Calculated properties

1. Sc3Ag2Hg (P4/mmm): DFT-PBEsol calculated bandgap energy 0.00 eV
2. V2GaS4 (I41/amd, #141), -1% uniaxial strain along [110]: PET-OMat-S (machine-learned potential) V/N 18.5 A^3/atom
3. Mg4Pd3Cu (R-3m): optPBE-vdW V/N 16.1 A^3/atom
4. In5Zn (Pmma, #51): DFT-r2SCAN V/N 24.7 A^3/atom
5. MgHf2B6 (P6/mmm): RPA@r2SCAN formation enthalpy -0.71 eV atom⁻¹
6. HfSn2SSe5 (P3m1, #156), +1.5% uniaxial strain along [1-100]: r2SCAN+rVV10 hole effective mass (harmonic mean over directions) 0.605 m₀, ΔE vs. the undeformed cell 1.926 meV/atom, uniaxial normal stress (compression negative) 1.646 GPa
7. Ba4Pt (Pm-3m, #221): DFT-HSE06 lowest q = 0 optical phonon frequency ν_opt (minus sign if imaginary) 43.73 cm⁻¹
8. Nb2Co3NiSi4 (P-4m2, #115): DFT (LDA) θD from the mean sound velocity 562.3 K